Computed values

| Compound | Symmetry | Case | Method | Remark | Result | observed |
|---|---|---|---|---|---|---|
| hexagonal Ag2V3S6Se | P-62m | - | SevenNet-0 (machine-learned potential) | - | ΔHf -0.64 eV/atom | - |
| YGaI4 | C2/m | neutral Y-on-Ga antisite, 36-atom cell, from the pure elements | DFT (LDA) | doubtful: it includes the strain energy of another functional's geometry | formation energy E_f -1.38 eV | - |
| tetragonal Zr4CoNi | I422 | - | DFT-r2SCAN | - | N(E) within ~0.2 eV of EF 1.134 states/eV per atom | - |
| tetragonal Nb4MoGe3(101) surface | I4/mcm | thickness t = 4.5 Å | DFT-PBEsol | - | E_surf 2.03 J m⁻² | - |
| tetragonal CuCoAs | P4/nmm | tin atom occupying an arsenic lattice site (SnAs), substituted fraction x = 1/8 | DFT-HSE06 | doubtful | total magnetic moment per cell 12.96 μ_B | - |
| monoclinic SrCaPb2Te4 | P2/m | neutral copper interstitial (Cu_i), 32-atom cell, μi = μi(pure element) | AM05 | doubtful: it includes the strain energy of another functional's geometry | formation energy E_f 1.56 eV | - |
| trigonal TiNbFe4 | P-3m1 | - | DFT-r2SCAN | doubtful | calculated E_gap 0.00 eV | - |
| monoclinic Hf2PdSi2 | C2/m | - | DFT-PBEsol | - | N(E) within ~0.4 eV of EF 0.416 states/eV per atom | - |
| NaNbO3 | R3c | - | DD-RSH-CAM | - | calculated E_gap 5.37 eV | NaNbO3 (perovskite, Pbcm): band gap 3.3 eV |
| hexagonal AgZn5 | P-62m | - | DFT-HSE06 | - | N(E) within ~0.4 eV of EF 0.153 states/eV per atom | - |
| cubic PbSe2 | Pa-3 | chlorine atom occupying a selenium lattice site (ClSe), substituted fraction x = 1/16 | DFT-PBEsol | - | calculated maximum bandgap in the neighbourhood of the Fermi energy 0.355 eV; calculated ε(lowest unoccupied) − ε(highest occupied) 0.000 eV | - |
| monoclinic Ag2Al2SSe3 | C2 | - | DFT-HSE06 | - | shortest interatomic distance d_min 2.269 Å | - |
| orthorhombic CaFe2Al3 | Cmcm | neutral aluminum on the iron site (AlFe), 24-atom cell, μi = μi(pure element) | PET-OMat-S (machine-learned potential) | - | formation energy E_f 0.28 eV | - |
| hexagonal MnCuGa(11-20) surface | P-6m2 | thickness t = 6.1 Å | PBEsol+SOC | - | magnetic moment 1.13 Bohr magnetons per atom | - |
| Ti6Ni7Al16 | Fm-3m | neutral Ni-on-Al antisite (12-fold site), 29-atom cell, from the pure elements | DFT-r2SCAN | - | formation energy E_f 0.43 eV | - |
| tetragonal Mg2YAu2 | I4/mmm | - | TM | doubtful: it includes the strain energy of another functional's geometry | ΔHf -0.51 eV/atom | - |
| trigonal La3Rh2In3 | P31m | neutral lanthanum on the indium site (LaIn), cell size N_atoms = 24 | DFT-PBEsol | - | N(E) within ~0.4 eV of EF 0.736 states/eV per atom | - |
| Sr2Zn4AlSn3 | C222 | Ga substituting for Zn (site 2 of 3), 1 in 12 | DFT-PBEsol | - | substitutional energy 0.10 eV | - |
| LaIrAs2 | - | thin (11-20)-oriented layer, thickness: approx. 10 Å, indexing: ordered cell, substitution: Y for outermost La | BLYP | - | N(E) within ~0.2 eV of EF 0.550 states/eV per atom | - |
| tetragonal BZrN2Cl | I-4m2 | - | DFT-PBEsol | - | ΔHf -1.24 eV/atom | - |
| monoclinic Ta2Nb4C3 | Cm | tungsten atom occupying a niobium lattice site (WNb) (site 4 of 4), substituted fraction x = 1/12 | DFT-HSE06 | - | N(E) within ~0.4 eV of EF 0.248 states/eV per atom | - |
| tetragonal Tl4InBr5(100) surface | I4/m | thickness t = 20.7 Å | DFT (LDA) | doubtful: it includes the strain energy of another functional's geometry | E_surf 0.16 J m⁻² | - |
| InGa2Sb3 | Cmc21 | (010) surface, 11.4 Å film | DFT-HSE06 | - | ionization energy 4.80 eV | - |
| MgZn3Sn2SO7 | Cm | middle pair | DFT-PBEsol | - | pair binding energy (negative = bound) -0.768 eV | - |